Computed values

According to HSE06 on r2SCAN geometries, a Zn atom (bonded to 4 O; 2.36 Å from the defect) at interstitial H (charge -1; as a hydroxyl; nearest metals Zn at 2.4 Å, Zn at 2.4 Å, Ga at 2.6 Å, In at 2.9 Å and In at 3.5 Å) in amorphous InGaZnO4 of low density (5.24 g/cm³) (remark: such values missed their lab check; a learned potential made the glass; it may ionize in a larger cell; metals trap two of the electrons, and in HSE06 such forms are almost never as stable as charge +1) has a quadrupole coupling C_Q of ⁶⁷Zn of -11.2 MHz.

According to CCSD(T)//ωB97X-D3(BJ), the reaction SiH2(OH2)(g) + e⁻ → SiH(OH2)⁻(g, weakly bound fragment complex) + H(g) (remark: not checked against measurements) has a thermochemical threshold energy at 0 K of 2.16 eV.

At the PBEsol (partly with r2SCAN force constants) + T-matrix level, a Br dopant on an O site in magnesium oxide (charge state +1) (remark: not checked against measurements; the defect's scattering is probably a little low; a weak resonance can come from the cell's size) shows a resonant phonon-scattering frequency of 4.9 THz.

According to HSE06 (partly with r2SCAN force constants) + T-matrix and Boltzmann transport, a Bi dopant on a Ga site in gallium nitride (defect charge q = 0, n_def = 1 × 10^20 cm^-3, T = 300 K, RTA solution) (remark: the same calculation in r2SCAN missed its lab check) has a phonon frequency (below which 50% of the heat is carried) of 4.1 THz and a phonon mean free path (below which 50% of the heat is carried) of 110 nm.

At the PBEsol ΔSCF on r2SCAN+rVV10 geometries level, a surface Si atom (bonded to 3 Si, and to I of the adsorbate; 0.5 Å below the adsorbate-free surface's top heavy atom; one of 3 alike) beside reacted TiI4 (split into I3Ti (on Si) and I (on Si)) on pristine p(2×2)-reconstructed Si(100) with buckled dimers (coverage 0.85 × 10¹⁴ cm⁻²) (remark: its lab check passed, but had no case like this; other products may be lower) shows a core-level Si 2p3/2 binding energy (from the vacuum level of the adsorbate-free surface, calibrated to one measured line) of 105.03 eV and a core-level Si 2p3/2 binding-energy shift (relative to the substrate's own line) of 0.69 eV.

At the rev-vdW-DF2 level, cyclic C(CH2CH3)CH2CH2CH2CHCH adsorbed on the Mo(321) surface shows a net Bader charge on the adsorbate of -0.69 e, a work function change on adsorption (one adsorbate per 1.11 nm²) of -0.73 eV and a highest harmonic wavenumber of the adsorbate of 3033 cm-1.

At the HSE06 on r2SCAN+rVV10 geometries level, m-phase Hf0.5Zr0.5O2 (P21/c) containing lutetium at 6.25% and tantalum at 6.25% of all cations (σ = 0, single SQS configuration, Hf14Zr14Lu2Ta2O64) (remark: not checked against measurements) shows a calculated band gap (counting any defect levels) of 5.1 eV.

According to harmonic transition-state theory on RPBE//rev-vdW-DF2, the surface reaction SiClOCH3_ads → CH3O_ads + SiCl_ads on TaSi2(10-12), Si termination has a log10 of the forward rate constant in s⁻¹ (200 °C) of 12.9, a log10 of the forward rate constant in s⁻¹ (300 °C) of 12.9, a log10 of the forward rate constant in s⁻¹ (400 °C) of 12.9 and a log10 of the backward rate constant in s⁻¹ (300 °C, per site at unit coverages) of 8.1.

At the HISS level, a Fe interstitial defect in β-silicon nitride (M_tot = 3 μ_B at q = +1, M_tot = 2 μ_B at q = 0) (remark: such values missed their lab check) shows an emission width at 0 K (hole capture at charge 0) of 0.56 eV.

According to PBEsol on HSE06 geometries, C on O's site next to Sn on Si's site in α-quartz SiO2 [P3221] (charge +1, spin 1/2, about C1 symmetry, nucleus: Si with 4 O at 1.60 to 1.68 Å, 2.87 Å from the atom with the most spin) (remark: this charge is never the stable one; the isotropic part lacks core polarization) has an isotropic ²⁹Si hyperfine coupling a of -21.3 MHz and an axial ²⁹Si hyperfine coupling b (A∥ = a + 2b) of -2.42 MHz.

At the HSE06 on r2SCAN geometries level, an O atom (bonded to 2 In and 2 Ga; 3.71 Å from the defect) at an O vacancy holding one H (charge -1; as H on metal; the missing O was bonded to 4 In; nearest metals In at 2.0 Å, In at 2.1 Å, In at 2.2 Å, In at 2.8 Å and Ga at 3.3 Å) in amorphous In-Ga oxide (In:Ga = 1:2) (remark: such values missed their lab check; a learned potential made the glass; metals trap two of the electrons, and in HSE06 such forms are almost never as stable as charge +1) shows a quadrupole coupling C_Q of ¹⁷O of 3.17 MHz.

According to optB86b-vdW on r2SCAN geometries, Al diffusing interstitially in tetragonal tungsten disilicide [I4/mmm] (remark: not checked against measurements) has a migration barrier (within the (001) plane) of 0.86 eV and a upper bound on the migration barrier (in all three dimensions) of 3.36 eV.

At the HISS level, a V_O filled by two H in amorphous In-Ga-Zn-O, In:Ga:Zn = 2:3:1 (remark: a learned potential made the glass; not checked against measurements; in r2SCAN it would probably ionise first at some sites) shows a standard deviation over sites of the lowest single-hop barrier (charge 0, H moves among the metals) of 0.62 eV.

At the ωB97M-V/SMD//B3LYP-D4 with no outer waters level, [SnF4]²⁻ dissolved in water (sawhorse structure, 2S + 1 = 1) shows a HOMO energy of -8.218 eV, a LUMO energy (may be a diffuse state) of 1.286 eV, a continuum solvation energy of -878.1 kJ/mol and a dipole moment (about the center of mass) of 6.13 D.

According to r2SCAN+rVV10, a cubic AlN (100) slab model (rock salt, Fm-3m, 5 cation layers, no substrate) (without adsorbed species) (remark: not checked against measurements) has a mean bond length in cation layer 1 (counted from the surface, mean of both faces) of 2.011 Å, a mean bond length in cation layer 2 (counted from the surface, mean of both faces) of 2.022 Å and a mean bond length in cation layer 3 (counted from the surface, mean of both faces) of 2.014 Å.

According to DFT (r2SCAN), Ge-doped o-ZrO2 (Pca2₁) at 12.5% of the cation sites, with the dopants layered in successive adjacent cation planes perpendicular to a (Zr28Ge4O64 cell at its equilibrium lattice parameters) has a mean static permittivity (at fixed strain) of 25.7, a static permittivity along the long axis a (at fixed strain) of 20.6, a static permittivity along b (at fixed strain) of 26.9 and a static permittivity along the polar axis c (at fixed strain) of 29.6.

According to r2SCAN on r2SCAN+rVV10 geometries, a C atom (bonded to H, C and N; 4.3 Å above the adsorbate-free surface's top heavy atom) of intact adsorbed imidazole on bare Cu(111) slab (coverage 1.14 × 10¹⁴ cm⁻²) has a Bader charge of C (ground state) of 0.38 e.

At the HSE06 at r2SCAN's lattice level, a complex of a F dopant on an O site and a vacant Hf site in tetragonal hafnium silicate [I4_1/amd] (charge -3, Cs symmetry, local vibrational mode: the only one, mainly a stretch of Si-F, in a phonon gap) (remark: its lab check passed, but had no case like this) shows a harmonic wavenumber of 838 cm-1.

At the r2SCAN with HSE06 band edges + a hydrogenic model with r2SCAN's band mass level, Re on a lattice site in germanium (remark: an unsure finite-size correction; spin-orbit coupling matters here, and is left out; less sure for a partly filled d or f shell; this method missed its lab check) shows a transition level above valence band (0/-1) of 0.01 eV and a transition level below conduction band (0/-1) of 0.75 eV.

According to r2SCAN+rVV10//rev-vdW-DF2, TaBr2* + H* → TaBr* + HBr* on Al-terminated Al3Ta(110) (remark: the same calculation in rev-vdW-DF2 missed its lab check) has an activation barrier from the separately adsorbed reactants of 1.84 eV.

At the DFT (r2SCAN) level, the Σ3(441)/(225)[1-10] asymmetric tilt boundary of body-centered cubic tantalum (remark: a lower structure may exist; may depend on the cell's size) shows a radius of the largest interstitial hole, to the nearest nucleus of 2.20 Å.

At the r2SCAN+rVV10//rev-vdW-DF2 level, TiCpCl2 adsorbed on N/Ti-terminated TiN(100) (remark: the same calculation in rev-vdW-DF2 missed its lab check) shows a formation energy (against Ti(s), CH4(g), HCl(g) and H2(g)) of 0.15 eV.

According to DFT (r2SCAN), a vacant O site near the interface of the HfO2/SiO2 stack on the (110) face of Si (in amorphous HfO2, 3.5 Å from the first SiO2/HfO2 interface (interface 2), site coordinated by 3 Hf) (remark: one site in one model; one charge is only metastable; the glass itself may hold the carrier; the defect moves or rebonds away from this site; a lower structure may be missing; the same calculation in HSE06 missed its lab check) has a transition level above valence band of Si (+2/+1) of 1.18 eV.

According to PBEsol on rescaled r2SCAN geometries, an unsupported (001) film with a thickness of 0.78 nm, made of tetragonal molybdenum disilicide [I4/mmm] (atomic layers: 6, termination: Si on Mo (both surfaces), as-cut outer layer spacing: 1.29 Å, adsorbate: O (ordered, top surface), coverage: 9.7 atoms/nm², temperature: 300 K, current direction: [010]) (remark: not checked against measurements; partly reconstructed from the ideal cut; for the clean film: very sensitive to the Fermi level) has a ratio to the clean film's ballistic conductance (along the same crystal direction) of 0.775.

At the HSE06 on r2SCAN+rVV10 geometries level, rock salt Al0.83Sc0.17N with La on 8.33% of the cation sites (stress-free, one quasi-random Al36Sc8La4N48 cell) (remark: the same calculation in r2SCAN+rVV10 missed its lab check) shows an energy relative to the wurtzite phase of 333.8 meV per formula unit.

At the ωB97M-V//ωB97X-D3(BJ) level, the gas-phase dissociation Nb(NMe2)3⁻ → Nb(NMe2)2 + NMe2⁻ (remark: not checked against measurements; a ground state's spin is unsure) shows a dissociation energy at 0 K of 3.13 eV.

According to ωB97X-D3(BJ), the transition structure for formation of MoH(O)2F and SiH3SiH2F via gas-phase ligand exchange of MoO2F2 with Si2H6 (on the singlet potential energy surface) has a Si-F distance (forming bond) of 1.84 Å and a Si-F Mayer bond order (forming bond) of 0.56.

At the LC-ωPBE-D3(BJ)/SMD//B3LYP-D4 with no outer waters level, the aqueous conversion of [Cd(H2O)7]²⁺ (capped trigonal prismatic, singlet) to [Cd(H2O)6]²⁺ (octahedral, singlet) (water gained or lost referenced to the liquid) (remark: not checked against measurements) shows a standard Gibbs energy change at 25 °C of -11.4 kJ/mol.

According to scalar-relativistic r2SCAN, an isolated pair of neutral O and Ta atoms (lowest electronic state found, spin-unrestricted) (remark: spin-contaminated, so the true ground state's may differ) has a net number of unpaired spins (0.8 Å apart) of 1, a net number of unpaired spins (1.1 Å apart) of 1, a net number of unpaired spins (1.2 Å apart) of 1, a net number of unpaired spins (1.3 Å apart) of 1, a net number of unpaired spins (1.4 Å apart) of 1 and a net number of unpaired spins (1.5 Å apart) of 1.

According to LAK ΔSCF on r2SCAN geometries, a Ga atom (neighbours O at 1.82, 1.88, 1.90 and 1.94 Å; nearest metal Zn at 3.00 Å) in amorphous phase of In-Ga-Zn-O with 2:1:1 cation stoichiometry (non-defective cell, melt-quench realization 2) (remark: not checked against measurements; a learned potential made the glass) has a core-level Ga 2p binding-energy shift (relative to its element's mean in the defect-free film) of -0.35 eV.

According to r2SCAN+rVV10//rev-vdW-DF2, the reaction CH3Cl* → CH3* + Cl* on Si-terminated C49-TiSi2(021) (axes a < c < b) (remark: not checked against measurements) has a reaction energy (each species adsorbed separately) of -2.58 eV.

At the a mean-field microkinetic model on rev-vdW-DF2 (worse than guessing on published processes) level, thermal ALD of Ru on Ru(10-11) from Ru(tmm)(CO)3, then NH3 (doses: 10 Pa for 2 s then 100 Pa for 10 s, with 5 s purges, tmm: trimethylenemethane) (remark: this model missed its lab check; the model has no sink for the precursor's carbon, so any that stays limits growth; rests on which adsorbates are assumed to crowd each other; the precursor may go on decomposing, so the real window may end far lower; the film may be impure) shows a lowest temperature of the ALD window (scanned from 50 to 400 °C) of 375 °C.